Calculated properties

UCa2Rb3O6 (C2/m, monoclinic) by HSE06 → calculated VBM–CBM gap 3.95 eV
ZnCoAs2O7 (P21/c) by r2SCAN+U → Bader partial charge averaged over Zn sites 1.46 e, Bader partial charge averaged over Co sites 1.47 e, Bader partial charge averaged over As sites 2.87 e, Bader partial charge averaged over O sites -1.24 e